Computed values

HSE06 predicts that Mg on Al's site next to Zn on Al's site in wurtzite AlN in P63mc (charge 0, spin 1, about Cs symmetry, nucleus: N with 2 Al at 1.88 Å, 1 Mg at 2.06 Å and 1 Zn at 2.06 Å, with the most spin) has a ¹⁴N isotropic hyperfine coupling constant of 7.58 MHz, a ¹⁴N anisotropic hyperfine constant b (A∥ = a + 2b) of 13.8 MHz, a ¹⁴N NQCC of 5.44 MHz, an asymmetry parameter of the electric-field-gradient (EFG) tensor of 0.01, a net unpaired spin inside the atomic Voronoi polyhedron of 0.654 electrons and a net s-electron spin within the atom's projector augmented-wave sphere of 0.014 electrons.
r2SCAN on HSE06 geometries gives C on B's site next to N on B's site in h-BN in P63/mmc (at the measured lattice, charge 0, spin 1/2, about C1 symmetry, nucleus: N with 2 N at 1.40 to 1.41 Å, part of the defect and with the most spin) (remark: in a test radical the isotropic part was over 25% off the all-electron value) a ¹⁴N isotropic hyperfine coupling constant of 62.3 MHz and a ¹⁴N anisotropic hyperfine constant b (A∥ = a + 2b) of 40.8 MHz.
PBEsol on HSE06 geometries predicts that Nb on the Si site in β-silicon nitride (charge 0, spin 1/2, about Cs symmetry, nucleus: N with 2 Si at 1.69 to 1.70 Å and 1 Nb at 1.95 Å, 1.95 Å from the atom with the most spin) has a ¹⁴N isotropic hyperfine coupling constant of -3.95 MHz, a ¹⁴N anisotropic hyperfine constant b (A∥ = a + 2b) of 1.23 MHz, a ¹⁴N NQCC of 0.89 MHz and a net unpaired spin inside the atomic Voronoi polyhedron of 0.032 electrons.
PBEsol on HSE06 geometries predicts that the Li-Sn pair (Li_{Ga}–Sn_{Ga}) in hexagonal gallium nitride (charge 0, spin 1/2, about C1 symmetry, nucleus: N with 4 Ga at 1.95 Å, 2.99 Å from the atom with the most spin) has a ¹⁴N isotropic hyperfine coupling constant of 2.72 MHz, a ¹⁴N anisotropic hyperfine constant b (A∥ = a + 2b) of 2.94 MHz, a ¹⁴N NQCC of 0.21 MHz and a net unpaired spin inside the atomic Voronoi polyhedron of 0.055 electrons.
HSE06 predicts that the Al-N pair (Al_{Y}–N_{O}) in bixbyite yttrium oxide (charge +2, spin 1/2, on the Y site with 6 O at a mean 2.28 Å, about C1 symmetry, nucleus: N with 1 O at 1.39 Å, 1 Al at 1.92 Å and 1 Y at 2.39 Å, part of the defect and with the most spin) has a ¹⁴N isotropic hyperfine coupling constant of 30.2 MHz, a ¹⁴N anisotropic hyperfine constant b (A∥ = a + 2b) of 39.1 MHz, a ¹⁴N NQCC of -6.63 MHz, an asymmetry parameter of the electric-field-gradient (EFG) tensor of 0.61, a net unpaired spin inside the atomic Voronoi polyhedron of 0.766 electrons and a net s-electron spin within the atom's projector augmented-wave sphere of 0.020 electrons.
PBEsol on HSE06 geometries gives the N-W pair (N_{O}–W_{In}) in monoclinic IGZO (InGaZnO₄) in P2/m, No. 10 (Ga and Zn ordered in rows, charge +1, spin 1/2, on the In site with 6 O at a mean 2.19 Å and the O site with 1 Ga and 3 In at a mean 2.15 Å, about Cs symmetry, nucleus: N with 1 W at 1.80 Å, 1 Ga at 2.04 Å and 2 In at 2.37 Å, part of the defect, 1.8 Å from the atom with the most spin) (remark: sensitive to the k-mesh) a ¹⁴N isotropic hyperfine coupling constant of 0.12 MHz, a ¹⁴N anisotropic hyperfine constant b (A∥ = a + 2b) of 1.02 MHz, a ¹⁴N NQCC of -2.04 MHz and a net unpaired spin inside the atomic Voronoi polyhedron of -0.018 electrons.
r2SCAN on HSE06 geometries predicts that Bi on the Si site in orthorhombic disilicon dinitride oxide (Si₂N₂O) in Cmc2₁, No. 36 (charge -2, spin 1/2, about C1 symmetry, nucleus: N with 3 Si at 1.72 to 1.74 Å, 3.18 Å from the atom with the most spin) (remark: this charge is never the stable one; in a test radical the isotropic part was over 25% off the all-electron value) has a ¹⁴N isotropic hyperfine coupling constant of 16.1 MHz and a ¹⁴N anisotropic hyperfine constant b (A∥ = a + 2b) of 2.27 MHz.